DFT results

Crystal  Case  Method  Remark  Result
Cl atom on the mixed Co/Si-terminated CoSi(100) surface bearing 6.8 CH3/nm²  1.17 nm² cell  optB88-vdW//rev-vdW-DF2  the same calculation in rev-vdW-DF2 missed its lab check on clean surfaces  adsorption energy (negative if bound) -3.09 eV; change in adsorption energy from the clean surface (positive if weaker) 0.32 eV
GaEt3 adsorbed on bare β-Si3N4(0001)  coverage 0.67 per nm², intact  rev-vdW-DF2//r2SCAN+rVV10  not checked against measurements; partly dissociated, with a bond stretched by over 18%; the surface is metastable, as it has a lower form; at best metastable, as a reacted form is lower in r2SCAN+rVV10  adsorption energy (negative if bound) -3.23 eV
Si2H6 adsorbed on Ni/Si-terminated NiSi(111) precovered with 0.6 iPr-dad per nm²  1.54 nm² cell, iPr-dad: 1,4-diisopropyl-1,4-diazabutadiene  r2SCAN+rVV10//rev-vdW-DF2  the same calculation in rev-vdW-DF2 missed its lab check on clean surfaces; an adsorbed state may be short-lived  adsorption energy (negative if bound) -0.62 eV
NiCl2 adsorbed on the mixed aluminum/nickel-terminated (110) face of NiAl already covered with 12.8 hydrogen atoms per square nanometer  0.94 nm² cell  RPBE//rev-vdW-DF2  the same calculation in rev-vdW-DF2 missed its lab check on clean surfaces; the layer rearranges into a higher form than its reference, and a lower one may exist  adsorption energy (negative if bound) -1.80 eV; change in adsorption energy from the clean surface (positive if weaker) 0.20 eV
AlMe2(OiPr) adsorbed on Si(111), with one CH3 on each top Si atom  coverage 0.87 per nm², intact  HSE06-D3//r2SCAN+rVV10  not checked against measurements; counts from the monomer, though the vapour can be largely dimers  adsorption energy (negative if bound) -0.55 eV
MoCp2Cl2 adsorbed on Mo(110) precovered with 14.3 Zn per nm²  1.75 nm² cell  rev-vdW-DF2  this method missed its lab check on clean surfaces  adsorption energy (negative if bound) -1.22 eV
O2 adsorbed on the MeCp-precovered Ir(211) surface (1.6 MeCp/nm²)  1.82 nm² cell  RPBE//rev-vdW-DF2  the same calculation in rev-vdW-DF2 missed its lab check on clean surfaces; an adsorbed state may be short-lived  adsorption energy (negative if bound) -2.03 eV
pyridine adsorbed on bare Ag(111)  coverage 0.87 per nm², intact  rev-vdW-DF2  the same calculation in r2SCAN+rVV10 missed its lab check  adsorption energy (negative if bound) -0.61 eV
TaBr5 adsorbed on Al-terminated Al3Ta(110) precovered with 17.2 H per nm²  1.4 nm² cell  optB88-vdW//rev-vdW-DF2  the same calculation in rev-vdW-DF2 missed its lab check on clean surfaces; the surface itself rearranges; the layer rearranges into a higher form than its reference, and a lower one may exist; it may split as it lands; the search may have missed a lower arrangement of the layer; may include a further rebuilding of the surface  adsorption energy (negative if bound) -1.51 eV; change in adsorption energy from the clean surface (positive if weaker) 0.86 eV
CH3 adsorbed on a RuAl(100) slab, Al-terminated and precovered with 3.1 Cp per nm²  1.61 nm² cell  optB88-vdW//rev-vdW-DF2  the same calculation in rev-vdW-DF2 missed its lab check on clean surfaces  adsorption energy (negative if bound) -2.01 eV
CuI on copper-covered, Al-terminated θ-CuAl2(001) (Cu coverage 21.9 nm⁻²)  1.46 nm² cell  RPBE//rev-vdW-DF2  the same calculation in rev-vdW-DF2 missed its lab check on clean surfaces; the surface itself rearranges; the layer rearranges into a lower form than its reference; an adsorbed state may be short-lived; it may split as it lands; the layer has a lower arrangement that the search missed; the layer is metastable  adsorption energy (negative if bound) -2.41 eV
SiH2(NEt2)2 adsorbed on fluorinated bixbyite Y2O3(111), with 3.1 bridging F per nm²  coverage 0.52 per nm², intact  HSE06-D3//r2SCAN+rVV10  not checked against measurements  adsorption energy (negative if bound) -2.34 eV